Calculated properties

- Ca4AgAuN2 in Amm2, No. 38, 197Au Mössbauer resonance: r2SCAN meta-GGA Mössbauer quadrupole splitting of gold -1.60 mm/s, electric field gradient Vzz at Au -14.4 ×10²¹ V/m², quadrupole asymmetry parameter for gold 0.55
- P-43m Cu3VSe4 (110) on top of Fd-3m ZnAl2O4 (110): r2SCAN+rVV10 work of separation (WoS) 0.87 J/m2, interface dipole barrier 1.20 eV